Calculated properties

Zr2BBr2 [R-3m, No. 166] was studied in r2SCAN+rVV10, where its EFG Vzz (Zr) equals 0.39 ×10²¹ V/m², its η of the EFG at Zr equals 0.00, its magnitude of the Zr quadrupole coupling constant equals 1.65 MHz, its highest pure quadrupole resonance frequency of zirconium equals 0.496 MHz, its EFG Vzz (B) equals 0.06 ×10²¹ V/m² and its η of the EFG at B equals 0.00.

Within r2SCAN+rVV10, Cs3La2BiSe6 [C2/m] is found to have an EFG Vzz (La) of 4.91 ×10²¹ V/m², a η of the EFG at La of 0.01, a magnitude of the La quadrupole coupling constant of 24.4 MHz, a highest pure quadrupole resonance frequency of lanthanum of 5.24 MHz, an EFG Vzz (Bi) of -6.52 ×10²¹ V/m² and a η of the EFG at Bi of 0.04.